When a surface W atom (bonded to 10 W, and to Cl of the adsorbate; level with the adsorbate-free surface's top heavy atom; one of 7 alike) beside reacted NbCl5 (split into Cl2Nb (on W) and 3 × Cl (on W)) on uncovered (110) face of tungsten (coverage 0.88 per nm²) is calculated with PBEsol ΔSCF on r²SCAN+rVV10 geometries (remark: its lab check passed, but had no case like this; other products may be lower), the W 4f7/2 binding energy (referenced to the Fermi level, calibrated to one measured line) is 31.28 eV and the W 4f7/2 core-level shift with respect to the substrate line is -0.11 eV.